Q: What does HSE06 give for NaLiAu₂F₈ in C2/m (remark: doubtful: it includes the strain energy of another functional's geometry)?
A: The excess enthalpy over a mechanical mixture of C2/m LiAuF₄ and C2/m NaAuF₄ is 5.182 meV atom⁻¹.